Calculated properties

amorphous InGaZnO4 (cooled at 270 K/ps), O atom (bonded to 2 In and 2 Zn; 3.42 Å from the defect) at interstitial H (charge +1; as a hydroxyl; nearest metals Ga at 2.3 Å, Ga at 2.5 Å, In at 3.2 Å, Ga at 3.4 Å and In at 3.5 Å)
functional: LAK on r²SCAN geometries
remark: such values missed their lab check; a learned potential made the glass; includes a lasting rearrangement of the glass
¹⁷O quadrupole coupling C_Q (eQV_zz/h): 2.95 MHz